DFT results

Q: What does HSE06 ΔSCF on r²SCAN geometries give for Zr on Al's site next to interstitial H in wurtzite AlN [P63mc] (charge 0, atom: Zr with 1 H at 1.86 Å and 5 N at 2.05 to 2.92 Å, part of the defect) (remark: such values missed their lab check, which had only other elements)?
A: The Zr 3d XPS chemical shift vs. Zr on the Al site (q = +1) is -0.89 eV.

Q: What does r²SCAN ΔSCF on HSE06 geometries give for a Zr atom (bonded to 7 O at 2.12 to 2.36 Å; 1.9 Å from the defect's centre; 2.6 Å into the amorphous ZrO2 from the interface) at an O vacancy (charge 0; 4.2 Å into the amorphous ZrO2 from the interface) in a stack of amorphous ZrO2 on amorphous Al2O3 (remark: atoms' shifts narrowly missed their lab check; one small model of the interface; includes a wider rearrangement of the stack)?
A: The ΔEB(Zr 3d) relative to the same atom in the defect-free system is -1.47 eV.